Simulation summary

hydroxylated monoclinic HfO2(-111), with 2.3 terminal OH and 2.3 bridging OH per nm², band of the Hf-Cl stretch of Cl bonded to Hf (mixed with the skeletal bend at Hf bonded to three Cl and three O; skeletal bend at Hf bonded to Cl and six O; one mode per cell) at the reacting site after the step O-H* + HfCl4 → O-HfCl3* + HCl, 1.3 nm² cell by r2SCAN+rVV10 (remark: not checked against measurements; the product may have lower forms; less sure, as it couples to atoms that were held) => IR intensity per cell with the field normal to the surface 21 km/mol
Si(100)-(2×1), with one NH2 and one H on each dimer, and every NH2 on the same side of the row, band of the antisymmetric N-H stretch of NH2 bonded to Si (4 modes per cell), 1.2 nm² cell by DFT (PBEsol) (remark: not checked against measurements; rough, from few k-points) => integrated IR absorption intensity per cell, summed over both in-plane polarisations 270 km/mol
(101) surface of α-cristobalite SiO2 with 4.9 NH2 groups per nm², band of the rock of CH3 bonded to N (mixed with the rock of CH3 bonded to C; the higher in wavenumber of 2 such; 2 modes per cell) at the reacting site after the step N-H* + Hf(NEtMe)4 → N-Hf(NEtMe)3* + HNEtMe, 1.6 nm² cell by rev-vdW-DF2 (remark: not checked against measurements; one of several forms of this termination; the product may have lower forms) => IR intensity per cell with the field normal to the surface 1.7 km/mol
clean Si0.25Ge0.75(001)-2×1, band of the bend of SiH bonded to two Ge and Si (2 modes per cell) at the reacting site after the step GeH4(g) → GeH3* + H* (at the two atoms of one dimer (bare Si and bare Si)), 2.5 nm² cell by DFT (PBEsol) (remark: not checked against measurements; the product may have lower forms; rough, from few k-points) => integrated IR absorption intensity per cell, summed over both in-plane polarisations 750 km/mol
AlN(0001) covered by 3/4 ML OH + 1/4 ML H2O at Al atop sites, band of the O-H stretch of hydrogen-bonded OH2 bonded to Al (the highest in wavenumber of 6 such; one mode per cell), 1.0 nm² cell by DFT (PBEsol) (remark: not checked against measurements; the slab has an unscreened polarization field) => IR intensity per cell with the field normal to the surface 2.9 km/mol
β-Si3N4(0001) functionalized with NH2 at 6.0/nm² and NH at 6.0/nm², band of the scissor of NH2 bonded to Si (2 modes per cell) at the reacting site before the step N-H* + SiMe3Cl → N-SiMe2Cl* + CH4, 1.5 nm² cell by DFT (PBEsol) (remark: not checked against measurements) => IR intensity per cell with the field normal to the surface 56 km/mol
clean Ru(0001) surface, band of the in-plane vibration of H bonded to three Ru (the higher in wavenumber of 2 such; one mode per cell) at the reacting site before the step OMe* + H* → MeOH (earlier: MeOH dissociates at a bond to H), 1.0 nm² cell by r2SCAN+rVV10 (remark: not checked against measurements) => IR intensity per cell with the field normal to the surface 0.1 km/mol
hydroxylated α-Al2O3(0001) (15.3 bridging OH/nm²), band of the O-H stretch of hydrogen-bonded OH bonded to two Al and Hf (one mode per cell) at the reacting site after the step O-H* + Hf(OMe)4 → O-Hf(OMe)3* + MeOH, 1.4 nm² cell by r2SCAN+rVV10 (remark: not checked against measurements; the product may have lower forms) => IR intensity per cell with the field normal to the surface 1.8 km/mol
clean AlAs(110), band of the symmetric C-H stretch of CH3 bonded to C (3 modes per cell) at the reacting site after the step AsH2C(CH3)3(g) → AsHC(CH3)3* + H* (at two bonded surface atoms (bare Al and bare As)), 1.4 nm² cell by r2SCAN+rVV10 (remark: not checked against measurements; the product may have lower forms) => IR intensity per cell with the field normal to the surface 45 km/mol
H-passivated Si0.5Ge0.5(100)-2×1 surface with one H atom per dimer atom, band of the antisymmetric Hf-N stretch of N bonded to two C and Hf (mixed with the rock of CH3 bonded to N; 2 modes per cell) at the reacting site after the step Si-H* + Hf(NMe2)4 → Si-Hf(NMe2)3* + HNMe2, 1.2 nm² cell by rev-vdW-DF2 (remark: not checked against measurements; one random arrangement of the alloy; the product may have lower forms) => IR intensity per cell with the field normal to the surface 0.1 km/mol
clean Ge(001)-2×1, band of the antisymmetric Si-H stretch of SiH2 bonded to Ge and Si (one mode per cell) at the reacting site after the step Si2H6(g) → Si2H5* + H* (at neighbouring atoms of two dimers in one row (bare Ge and bare Ge)), 2.6 nm² cell by DFT (PBEsol) (remark: not checked against measurements; the product may have lower forms; rough, from few k-points) => integrated IR absorption intensity per cell, summed over both in-plane polarisations 96 km/mol
otherwise clean GaN(10-10), band of the bend of NH bonded to three Ga (2 modes per cell) at the reacting site before the step H* + H* → H2(g) (at two bonded surface atoms (Ga-H and N-H)), 1.3 nm² cell by DFT (PBEsol) (remark: not checked against measurements; rough, from few k-points) => integrated IR absorption intensity per cell, summed over both in-plane polarisations 230 km/mol
4H-SiC(0001) surface with each topmost Si atom terminated by one OH group, band of the bend of OH bonded to Si (3 modes per cell) at the reacting site before the step O-H* + SiMe3(NMe2) → O-SiMe3* + HNMe2, 1.0 nm² cell by DFT (PBEsol) (remark: not checked against measurements; an idealized termination; rough, from few k-points) => integrated IR absorption intensity per cell, summed over both in-plane polarisations 480 km/mol
ZnO(0001) (wurtzite, hydroxylated, bridging OH 5.6/nm²), band of the O-H stretch of OH bonded to three Zn (3 modes per cell) at the reacting site before the step O-H* + MoO2Cl2 → O-MoO2Cl* + HCl, 1.1 nm² cell by r2SCAN+rVV10 (remark: not checked against measurements; the slab has an unscreened polarization field) => IR intensity per cell with the field normal to the surface 5.3 km/mol